Simulation summary

r2SCAN+U gives Nd$_{2}$NiMnO$_{6}$ (No. 14) a bulk modulus of 176 GPa.

r²SCAN gives Mn$_{3}$Ni$_{9}$Ga$_{4}$ (No. 123) a bulk modulus of 175 GPa.

r²SCAN gives Sc$_{5}$Zr$_{5}$Ga$_{6}$ (No. 38) a bulk modulus of 97 GPa.

r²SCAN gives U$_{2}$Tc (No. 65) a bulk modulus of 149 GPa.

GGA-PBEsol gives YZr$_{2}$Sn (No. 63) a bulk modulus of 81 GPa.

r²SCAN predicts that Zr$_{3}$Rh (No. 121) (NSP calculation) has a bulk modulus of 121 GPa.

r2SCAN+U gives Bi$_{5}$Fe$_{2}$O$_{12}$ (No. 12) a bulk modulus of 132 GPa.

r²SCAN predicts that Ag$_{2}$CrF$_{8}$ (No. 2) has a bulk modulus of 65 GPa.

r²SCAN predicts that HfFe$_{3}$ (No. 156) has a bulk modulus of 154 GPa.

r2SCAN+rVV10 predicts that AuCu3-type YSn3 (Pm-3m) has a bulk modulus of 66 GPa.

r²SCAN gives Ti3Co2Ga3 (P-4m2) a bulk modulus of 130 GPa.

r²SCAN predicts that kravtsovite (PdAg$_{2}$S) has a bulk modulus of 84 GPa.